Formula  Symmetry  System  Theory  Remark  Result
Rb2IrF6  P-3m1  neutral F interstitial, 27-atom cell  r2SCAN meta-GGA  doubtful  density of states within about 0.4 eV of the Fermi energy 0.142 states/eV per atom; degree of spin polarisation around E_F -84.66 %
Li₂GaPTe  P4/mmm, #123  point defect Sn_P, site fraction 1/5  DFT (PBEsol)  doubtful  density of states within about 0.4 eV of the Fermi energy 0.262 states/eV per atom
calcium nitride CaN₂  I4/mmm, #139  point defect B_N, site fraction 1/16  r2SCAN meta-GGA  -  density of states within about 0.4 eV of the Fermi energy 0.442 states/eV per atom
MgAg2Al  Fm-3m  Au substituting for Ag, 1 in 16  r2SCAN meta-GGA  -  density of states within about 0.4 eV of the Fermi energy 0.222 states/eV per atom
Nb2CrMnP2  Pmn21  -  DFT (PBEsol)  -  density of states within about 0.4 eV of the Fermi energy 0.742 states/eV per atom; degree of spin polarisation around E_F -16.26 %; highest spin moment of any atom 1.554 Bohr magnetons
diamond-cubic Ge  -  point defect Si_Ge, site fraction 1/32  DFT-LDA  -  density of states within about 0.4 eV of the Fermi energy 0.026 states/eV per atom
Co₂Al₅ intermetallic  P6₃/mmc, #194  point defect Vac_Co⁰ (12-fold site), 28-atom simulation cell  rev-vdW-DF2  -  density of states within about 0.4 eV of the Fermi energy 0.308 states/eV per atom
Nb₅CN₄  I4/m, #87  -  r2SCAN meta-GGA  -  density of states within about 0.4 eV of the Fermi energy 0.388 states/eV per atom
hollandite-type KIr₄O₈  I4/m, #87  -  PW91  doubtful  density of states within about 0.4 eV of the Fermi energy 0.537 states/eV per atom
Hf3TiN4  Pm-3m  -  r2SCAN meta-GGA  -  density of states within about 0.4 eV of the Fermi energy 0.358 states/eV per atom
Mo  Im-3m, #229  -  DFT (PBEsol)  -  density of states within about 0.4 eV of the Fermi energy 0.647 states/eV per atom
Li2CdSiGe2  R3m  -  DFT (PBE)  -  density of states within about 0.4 eV of the Fermi energy 0.227 states/eV per atom
TiTaCN  R3m, #160  point defect N_C⁰, 28-atom simulation cell  r2SCAN meta-GGA  -  density of states within about 0.4 eV of the Fermi energy 0.331 states/eV per atom
ordered Sn₀.₃Si₀.₂Ge₀.₅  R3m, #160  point defect As_Ge (site 2 of 5), As doping level: 20%  DFT (PBEsol)  doubtful  density of states within about 0.4 eV of the Fermi energy 0.168 states/eV per atom
1T'-MoTe₂  -  point defect As_Te (site 2 of 4), As doping level: 6.25%  rVV10  -  density of states within about 0.4 eV of the Fermi energy 0.376 states/eV per atom
Ge5C  P-62m  neutral C-on-Ge antisite (next to 1 C), 36-atom cell  DFT (PBE)  -  density of states within about 0.4 eV of the Fermi energy 0.109 states/eV per atom
tin platinum telluride SnPtTe₄  P2/m, #10  point defect Ta_Sn, site fraction 1/4  DFT-LDA  -  density of states within about 0.4 eV of the Fermi energy 0.488 states/eV per atom
GeC  Imm2  neutral Ge vacancy (site 2 of 3), 30-atom cell  r2SCAN meta-GGA  -  density of states within about 0.4 eV of the Fermi energy 0.257 states/eV per atom
YIn3N4  Pm-3m  O substituting for N (next to 4 In and 2 Y), 1 in 16  DFT (PBE)  doubtful: the average over energy may be far from the value at the Fermi level itself, and can even change the other way  density of states within about 0.4 eV of the Fermi energy 0.050 states/eV per atom
CuHf₂ intermetallic  C2/m, #12  -  r2SCAN meta-GGA  -  density of states within about 0.4 eV of the Fermi energy 0.824 states/eV per atom
TiNbAlC  P-3m1  Zr substituting for Nb, 25% Zr  DFT (PBE)  -  density of states within about 0.4 eV of the Fermi energy 0.363 states/eV per atom
vanadium nitride VN  P6₃/mmc, #194  point defect S_N, S doping level: 25%  WC  -  density of states within about 0.4 eV of the Fermi energy 0.605 states/eV per atom
hafnium tantalum carbide HfTaC₂  Cm, #8  point defect N_C (site 1 of 6), N doping level: 16.7%  DFT (PBEsol)  -  density of states within about 0.4 eV of the Fermi energy 0.274 states/eV per atom
niobium antimonide Nb₃Sb  Pm-3n, #223  point defect Vac_Nb⁰, 32-atom simulation cell  DFT (PBEsol)  -  density of states within about 0.4 eV of the Fermi energy 0.694 states/eV per atom
HfOTe  P3m1, #156  point defect N_O, N doping level: 16.7%  r²SCAN+rVV10  -  density of states within about 0.4 eV of the Fermi energy 0.128 states/eV per atom
CoAl₃ intermetallic  Pm-3m, #221  -  DFT (PBE)  -  density of states within about 0.4 eV of the Fermi energy 0.400 states/eV per atom
Ti2S3Se  P3m1  -  optB86b-vdW  doubtful: the average over energy may be far from the value at the Fermi level itself, and can even change the other way  density of states within about 0.4 eV of the Fermi energy 0.421 states/eV per atom
NiAl intermetallic  R-3m, #166  point defect Ni_Al⁰, +1.6% equibiaxial strain in (0001) ∥ cubic {111}, supercell size: 32 atoms  DFT (PBE)  -  density of states within about 0.4 eV of the Fermi energy 0.566 states/eV per atom
ReMoP₂I₂  Pmc2₁, #26  -  r2SCAN meta-GGA  -  density of states within about 0.4 eV of the Fermi energy 0.492 states/eV per atom
H-phase Ti₂AlC  -  point defect Zn_Al, Zn doping level: 12.5%  DFT (PBE)  -  density of states within about 0.4 eV of the Fermi energy 0.445 states/eV per atom
In₂Ga₄N₃As₃  P3m1, #156  -  WC  -  density of states within about 0.4 eV of the Fermi energy 0.129 states/eV per atom
NiCuSb2  P-3m1  Al substituting for Ni, 11.1% Al  DFT-LDA  -  density of states within about 0.4 eV of the Fermi energy 0.396 states/eV per atom